DFT results

compound	case	functional	remark	result
MoO(C₆H₆)* dissociation to Mo(C₆H₆)* + O* at the (111) surface of molybdenum	-	optB88-vdW//rev-vdW-DF2	this method puts whole depositions too far uphill	reaction energy with each species adsorbed separately -0.05 eV
the reaction O2* → 2 O* on Rh(111) precovered with 11.9 O per nm²	1.01 nm² cell	r²SCAN+rVV10//rev-vdW-DF2	not checked against measurements; the slab's lower magnetic state isn't used	reaction energy with each species adsorbed separately -1.78 eV
otherwise H-terminated Si(001)-(2×1) with a top layer of Ge	reaction PHC(CH3)3* → PH2* + CH2C(CH3)2(g) (β-hydride elimination; the group's β H atom goes to the P atom that bore the alkyl) at the two atoms of one dimer (Ge-PHC(CH3)3 and Ge-H), 2.36 nm² slab cell	ωB97M-V//r²SCAN+rVV10 with a CCSD(T) cluster correction	not checked against measurements	reaction energy ΔE_r to the isolated products 1.20 eV; reaction energy with products still adsorbed 0.97 eV; product desorption energy 0.23 eV
reaction Cu(Me-amd)* + O* → Cu* + CH3NC(CH3)(O)NCH3* on Cu(111)	Me-amd: N,N'-dimethylacetamidinate	RPBE//rev-vdW-DF2	this method puts whole depositions too far uphill	reaction energy with each species adsorbed separately 1.37 eV
bare α-Al2O3(0001)	etch step HF(g) → F (on 1 Al) + H (on 1 O) (HF splitting its H-F bond, starting over Al and O), 1.37 nm² cell	RPBE//r²SCAN+rVV10	not checked against measurements	reaction energy from the separated reactants to the product -2.06 eV
Ni(CH₃N(CH₃)CH₂CHN(CH₃)CH₃)* → Ni* + CH₃N(CH₃)CH₂CHN(CH₃)CH₃* on the Si-terminated NiSi₂(111) surface	-	rev-vdW-DF2	this method puts whole depositions too far uphill	reaction energy with each species adsorbed separately 0.25 eV
formation of SiN(C(CH₃)(NCH(CH₃)₂))(CH(CH₃)₂) and atomic chlorine from SiClN(C(CH₃)(NCH(CH₃)₂))(CH(CH₃)₂) on Ni-terminated δ-Ni₂Si(100) (all species adsorbed, axes b < a < c)	-	RPBE//rev-vdW-DF2	not checked against measurements; the surface itself rearranges	reaction energy with each species adsorbed separately -0.54 eV
reaction TiF* → Ti* + F* on Si-terminated C54-TiSi2(111) precovered with 8.8 Si per nm²	simulation cell of 1.36 nm² in the surface plane	rev-vdW-DF2	this method puts whole depositions too far uphill	reaction energy with each species adsorbed separately 0.71 eV
amorphous SiO₂ film surface with an areal OH density of 4.1/nm²	reaction O-H* + Ru(cymene)(chd) → O-Ru(cymene)(chd·H)* (Ru(cymene)(chd) = (1,3-cyclohexadiene)(p-cymene)ruthenium) at a full inhibitor layer of bis(dimethylamino)dimethylsilane (bound by SiMe2(NMe2)2 + H* → SiC4H12N* + C2H7N; 2.1 per nm²), lateral cell area: 1.45 nm²	rev-vdW-DF2//r²SCAN+rVV10	not checked against measurements; one patch of a glass that a learned potential made; the slab has a lower form	E(adsorbed products) − E(separated reactants) 0.95 eV
splitting of surface-bound SiH₃N(C(CH₃)(NCH(CH₃)₂))(CH(CH₃)₂) into surface-bound SiH₃ and N,N'-diisopropylacetamidinate fragments on the Si-terminated (111) face of CoSi₂	iPr-amd: N,N'-diisopropylacetamidinate	r²SCAN+rVV10//rev-vdW-DF2	not checked against measurements	reaction energy with each species adsorbed separately -1.46 eV
dissociation step *SiF(CH₃)₃ → *SiF(CH₃)₂ + *CH₃ on the (0001) facet of Ru	-	RPBE//rev-vdW-DF2	not checked against measurements	reaction energy with each species adsorbed separately -0.12 eV
model of the native oxide film on cobalt, wurtzite CoO(0001) with bridging OH at a surface density of 5.7 nm⁻²	reaction Ru(tmm)(CO)3 → C7H5O3Ru* + H* (by C-H scission, and then H2O leaves to the gas; Ru(tmm)(CO)3 = tricarbonyl(trimethylenemethane)ruthenium) at a full inhibitor layer of acetylacetone (enol) (bound by Hacac + OH* → C5H7O2* + H2O; 2.8 per nm²), less one molecule per cell,, lateral cell area: 1.40 nm²	r²SCAN+rVV10	not checked against measurements; other bonds change too	E(adsorbed products) − E(separated reactants) -0.10 eV; reaction energy between isolated reactants and isolated products 0.77 eV